Calculated properties

- reaction of the silicon oxynitride model cluster Si(NHSiH3)(OSiH3)(OH)-OSiH3 with HF in water to break the Si–O bond, associative attack at 1 molar etchant, with 3 more water molecules included explicitly: PBE0-D3(BJ)/SMD//B3LYP-D4 (remark: this method missed its lab check) Gibbs energy barrier at 25 °C (largest rise from the reactants or any minimum reached first) 57.3 kJ/mol, log10 of the Eyring rate per bond in s⁻¹ (25 °C, 1 mol/L of etchant) 2.7
- Mo self-diffusion along the coincidence interface of Mo(110) with Si-terminated 3C-SiC(111), matched at 6:5 surface cells, rotated by 19.5°, SiC strained by 2.3% and 0.2%: PBEsol (remark: the same calculation in r2SCAN missed its lab check; an idealized interface) activation energy including any defect formation (along [-111]) 2.51 eV, activation energy including any defect formation (along [1-12]) 2.62 eV, activation energy in the easiest direction minus the bulk's -1.71 eV
- monoclinic P21/c ZrO2 with 3.12% Sn substitution on the cation sublattice and 3.12% uncompensated vacancies on the O sublattice, cell and ions relaxed to zero stress, single Zr31SnO62 SQS cell: r2SCAN+rVV10 (remark: not checked against measurements) mean static permittivity (at fixed strain) 20.0, mean optical permittivity 5.13, lowest principal static permittivity (at fixed strain) 16.7, middle principal static permittivity (at fixed strain) 21.1, highest principal static permittivity (at fixed strain) 22.2
- gas-phase reaction Cr(CO)5(CNMe) → Cr(CO)5 + CNMe, CNMe: methyl isocyanide: CCSD(T)//PBE0-D3(BJ) (remark: the program warned about an electronic state) bond dissociation enthalpy at 298 K 197.2 kJ/mol
- SiH3F on the Co/Si-terminated (100) surface of CoSi: detailed balance with unit sticking on optB88-vdW//rev-vdW-DF2 (remark: the same calculation in rev-vdW-DF2 missed its lab check on binding energies; some starts fell apart, so it may be short-lived) log10 of the desorption rate constant in s⁻¹ (200 °C) 4.7, log10 of the desorption rate constant in s⁻¹ (300 °C) 6.6, log10 of the desorption rate constant in s⁻¹ (400 °C) 7.9
- the Σ9 (5 5 11)/(1 1 13)[1-10] asymmetric tilt grain boundary in diamond-cubic Si: r2SCAN (remark: from thin grains and few k-points, so it can be tenths of an eV off; a lower structure may exist) theoretical band gap 0.90 eV
- bare NiAl(110), Cl atom (bonded to Mo, and to Al of the surface; Cl-Mo 2.46 Å, Cl-surface Al 2.31 Å; one of 2 alike) of intact adsorbed MoOCl4, coverage 1.08 per nm²: r2SCAN ΔSCF on r2SCAN+rVV10 geometries (remark: its lab check passed, but had no case like this; may be in another magnetic state; at best metastable, as a reacted form is lower) core-level Cl 2p3/2 binding energy (from the Fermi level, calibrated to one measured line) 198.64 eV
- gaseous GeMe2F2, name: difluorodimethylgermane: B2GP-PLYP-D3(BJ)//ωB97X-D3(BJ) (remark: not checked against measurements; the ion is at best metastable; a dipole-bound anion wouldn't show in this basis) adiabatic electron affinity -0.29 eV
- the aqueous equilibrium [Zn(H2O)6]²⁺ + C5H7O2⁻ ⇌ [Zn(C5H7O2)(H2O)4]⁺ + 2 H2O, ligand, in any protonation state: acetylacetonate: ωB97M-V/SMD//B3LYP-D4 with no outer waters (remark: this method missed its lab check; the method's mean absolute error on like measurements is 8.1 log units) log10 of the binding constant at 25 °C 14.0, standard Gibbs energy of reaction at 25 °C -80.0 kJ/mol
- aqueous conversion of [Fe(CH3S)(H2O)5]²⁺ (octahedral, sextet, ligand bound by 1 thiol S) to [Fe(CH3S)(H2O)6]²⁺ (pentagonal bipyramidal, sextet, ligand bound by 1 thiol S), balanced by liquid water; ligand, in any protonation state: methanethiolate: r2SCAN-D4/SMD//B3LYP-D4 with no outer waters (remark: not checked against measurements; a ligand is largely a radical, so the oxidation state is only formal) standard Gibbs energy change at 25 °C 37.6 kJ/mol
- F–H bond cleavage in adsorbed HF on Mo(110), leaving F* and H*: harmonic transition-state theory on RPBE//rev-vdW-DF2 log10 of the forward rate constant in s⁻¹ (200 °C) 11.6, log10 of the forward rate constant in s⁻¹ (300 °C) 11.6, log10 of the forward rate constant in s⁻¹ (400 °C) 11.7, log10 of the backward rate constant in s⁻¹ (300 °C, per site at unit coverages) -0.2, log10 of the reaction probability per collision from the gas (300 °C) -2.1
- ZrN (space group Fm-3m), randomly placed Zr vacancies, 5.8 per 100 lattice sites, or 12% of the Zr sites, atoms at rest, averaged over directions: PBEsol + Kubo-Greenwood (remark: not checked against measurements) residual resistivity 63.6 μΩ cm, residual resistivity per defect concentration 11 μΩ cm per % of sites
- SrNbO3(001)/wz-AlN(0001)/SrNbO3(001) heterostructure in short circuit with SrO electrode termination at both interfaces, 8 cation planes thick, cubic perovskite SrNbO3 strained to fit the film, abrupt single-domain model, planes counted from the interface that the polarization points away from: r2SCAN+rVV10 (remark: not checked against measurements; the electrode is strained by up to 5.7%; an electrode reconstructed) out-of-plane polar cation-anion offset in cation plane 1 0.59 Å, out-of-plane polar cation-anion offset in cation plane 2 0.53 Å, out-of-plane polar cation-anion offset in cation plane 3 0.53 Å, out-of-plane polar cation-anion offset in cation plane 4 0.53 Å, out-of-plane polar cation-anion offset in cation plane 5 0.53 Å, out-of-plane polar cation-anion offset in cation plane 6 0.53 Å
- the gas-phase ligand exchange Ta(CH3)3Cl2 + BH3 → TaH(CH3)3Cl + BH2Cl: collision-limit rate theory on r2SCAN-D4//ωB97X-D3(BJ) (remark: not checked against measurements; no saddle was found, and the real rate may be far lower) log10 of an upper bound on the rate constant in cm³ molecule⁻¹ s⁻¹ (100 °C, high-pressure limit) -20.1, log10 of an upper bound on the rate constant in cm³ molecule⁻¹ s⁻¹ (200 °C, high-pressure limit) -17.4, log10 of an upper bound on the rate constant in cm³ molecule⁻¹ s⁻¹ (300 °C, high-pressure limit) -15.7, log10 of an upper bound on the rate constant in cm³ molecule⁻¹ s⁻¹ (400 °C, high-pressure limit) -14.4
- Al3Cu2 (space group P-3m1): RPBE (remark: not checked against measurements) ballistic conductance per area (across the (0001) plane) 0.609 ×10¹⁵ S/m², ballistic conductance per area (across the (10-10) plane) 0.615 ×10¹⁵ S/m², ballistic conductance per area (across the (11-20) plane) 0.612 ×10¹⁵ S/m², ballistic conductance per area (across the (10-11) plane) 0.613 ×10¹⁵ S/m², ballistic conductance per area (mean over all planes) 0.597 ×10¹⁵ S/m²
- α-cristobalite SiO2(101) with 4.9 single silanols per nm², etch step (*O)3HfF + HF(g) → (*O)2HfF2···*OH (HF adding across the Hf-O back bond; Hf in place of the reacting Si atom), 1.63 nm² cell: r2SCAN+rVV10 length of the new Hf-F bond in the product 1.96 Å, length of the new O-H bond in the product 0.98 Å
- the aqueous cleavage of the Si-O bond of Si(CH2SiH3)(OH)2-OSiH3 (a cluster model of a low-k film or a silane's monolayer) by H3PO4, 3 further explicit waters, etchant at 1 mol/L, associative path: ωB97M-V/SMD//B3LYP-D4 (remark: this method missed its lab check; the change with temperature is unreliable) Gibbs energy barrier at 80 °C (largest rise from the reactants or any minimum reached first) 101.3 kJ/mol, log10 of the Eyring rate per bond in s⁻¹ (80 °C, 1 mol/L of etchant) -2.1, Gibbs energy barrier at 160 °C (largest rise from the reactants or any minimum reached first) 120.1 kJ/mol, log10 of the Eyring rate per bond in s⁻¹ (160 °C, 1 mol/L of etchant) -1.5
- polar orthorhombic Hf0.5Zr0.5O2 (space group 29) with a cation-site Ce fraction of 6.25%, film orientation (001), +1% biaxial strain, Hf15Zr15Ce2O64 simulation cell, one quasi-random structure: r2SCAN+rVV10 density 8.057 g/cm³, effective polar phonon frequency 291 cm-1
- fragmentation of a free MgH molecule into Mg⁺ + H⁻ by inelastic electron scattering: ωB97M-V//ωB97X-D3(BJ) (remark: not checked against measurements) thermochemical threshold energy at 0 K 8.08 eV
- free-standing (001) slab of polar orthorhombic (Pca21) HfO2 with 6 cation layers, polar direction [001], 1×2 periodicity, 2 each of OH⁻/H⁺ adsorbed on the positive/negative surface, 2 Hf-site Lu and 1 V_O, all per 52 Å² cell, dopants in the film's center: r2SCAN on r2SCAN+rVV10 geometries (remark: not checked against measurements) solution energy (taking up bixbyite Lu2O3 and giving off monoclinic HfO2) -0.136 eV per Lu
- pair of neutral Mg and Hg atoms in vacuum, lowest-energy electronic state found: scalar-relativistic r2SCAN highest occupied orbital energy (0.6 Å apart) -6.68 eV, highest occupied orbital energy (0.7 Å apart) -5.84 eV, highest occupied orbital energy (0.8 Å apart) -4.99 eV, highest occupied orbital energy (0.9 Å apart) -4.59 eV, highest occupied orbital energy (1 Å apart) -5.45 eV, highest occupied orbital energy (1.1 Å apart) -4.58 eV
- amorphous In-Ga oxide (In:Ga = 1:2), In atom (with a share of the trapped electrons; neighbours O at 2.11, 2.17, 2.19, 2.24 and 2.27 Å; nearest metal In at 2.75 Å; 6.0 Å from the defect) at an O vacancy holding one H (charge -1; as H on metal; the missing O was bonded to 4 Ga; nearest metals Ga at 1.7 Å, Ga at 2.0 Å, Ga at 2.2 Å, Ga at 2.2 Å and Ga at 3.3 Å): LAK ΔSCF on r2SCAN geometries (remark: not checked against measurements; a learned potential made the glass; it may ionize in a larger cell; metals trap two of the electrons, and in HSE06 such forms are almost never as stable as charge +1; without the cell's charged background, about 0.2 eV higher per unit of positive charge) core-level In 3d binding-energy shift (relative to its element's mean in the defect-free film) -1.05 eV
- a free-standing (001) film of 6 cation layers cut from polar orthorhombic (Pca21) HfO2, polar axis c, with 2 HCl taken up on each face per 26 Å² cell, faces named by its polarization as cut: one-shot HSE06 on r2SCAN+rVV10 orbitals and geometries (remark: not checked against measurements; the film left that phase as it relaxed, and what it became depends on the search) excess energy per surface area (mean of both faces, relative to the crystal and free HCl at 0 K) -0.042 J/m², energy relative to the bulk monoclinic (P21/c) phase and free HCl at 0 K 60.4 meV per cation
- aluminum antimonide, P atom occupying an Al lattice site, uncharged defects, concentration 1×10^20 cm^-3: PBEsol (partly with r2SCAN force constants) + T-matrix and Boltzmann transport (remark: the same calculation in r2SCAN missed its lab check; from a small supercell, whose images affect the defect strongly) lattice thermal conductivity at 300 K (free paths limited by boundaries to 20 nm) 3.59 W/(m K), lattice thermal conductivity at 300 K (free paths limited by boundaries to 100 nm) 6.54 W/(m K), lattice thermal conductivity at 300 K (free paths limited by boundaries to 1000 nm) 10.2 W/(m K)
- a shorted capacitor of tetragonal (P4mm) PbTiO3 (001) between SrO-ended SrRuO3(001) electrodes, 17 cation planes thick, ending in TiO2, at -2% biaxial strain, cubic perovskite SrRuO3 strained to fit the film, abrupt single-domain model, at the interface that the polarization points toward: r2SCAN+rVV10 (remark: not checked against measurements) areal density of contacts from the film's Ti to the electrode's O 6.9 per nm², shortest length of contacts from the film's Ti to the electrode's O 1.81 Å, mean length of contacts from the film's Ti to the electrode's O 1.81 Å, areal density of contacts from the film's O to the electrode's Sr 27.7 per nm², shortest length of contacts from the film's O to the electrode's Sr 3.01 Å, mean length of contacts from the film's O to the electrode's Sr 3.01 Å
- wz-GaN with a cation-site Sc concentration of 16.7%, no applied stress, one SQS realization with cell contents Ga40Sc8N48, uniformly poled (one domain): r2SCAN+rVV10 (remark: not checked against measurements) elastic constant C11 318 GPa, elastic constant C12 140 GPa, elastic constant C13 116 GPa, elastic constant C33 310 GPa, elastic constant C44 84 GPa
- gallium nitride, Mg atom occupying a Ga lattice site paired with a vacancy on the N sublattice, q = +1, S = 1/2, approximate Cs symmetry: DD-PBE0 on HSE06 geometries (remark: this charge is never the stable one) net spin on all the Ga atoms 0.54 electrons, net spin on all the Mg atoms 0.12 electrons, net spin on all the N atoms 0.34 electrons
- gas-phase dissociation SnMe3(NC4H8) → SnMe2(NC4H8) + CH3, ligand: pyrrolidino: B2GP-PLYP-D3(BJ)//ωB97X-D3(BJ) (remark: not checked against measurements) bond dissociation energy at 0 K 2.76 eV
- AlHF* → AlF* + H* on the Al-terminated Al3Ti(110) surface: harmonic transition-state theory on optB88-vdW//rev-vdW-DF2 (remark: the same calculation in rev-vdW-DF2 missed its lab check on barriers) log10 of the forward rate constant in s⁻¹ (200 °C) 9.0, log10 of the forward rate constant in s⁻¹ (300 °C) 9.8, log10 of the forward rate constant in s⁻¹ (400 °C) 10.4, log10 of the backward rate constant in s⁻¹ (300 °C, per site at unit coverages) 11.0
- monoclinic P21/c HfO2 with uncompensated V_O on 3.12% of the O sites, epitaxially matched to polar-phase (001) at +2% in-plane biaxial strain, oriented to minimize its own energy, Hf32O62 cell: r2SCAN+rVV10 mean Born effective charge of Hf 5.05 e, mean Born effective charge of O -2.61 e
- Al adatom layer on Al/Ru-terminated RuAl(110), 1.01 nm² of surface per periodic cell: rev-vdW-DF2 (remark: not checked against measurements) mean formation energy per adsorbate (11.8 per nm², against Al(s)) -0.76 eV, mean formation energy per adsorbate (15.8 per nm², against Al(s)) -0.59 eV
- Si–Sn bond oxidation in SiH2(OH)-SnH3 (SiGeSn cluster model) by aqueous H2O2, 1 M etchant, +3 explicit H2O, multi-step oxidation: B3LYP-D4/C-PCM (remark: this method missed its lab check; a lower path may exist) Gibbs energy rise at 25 °C (between the two points that set ωB97M-V's barrier) 71.5 kJ/mol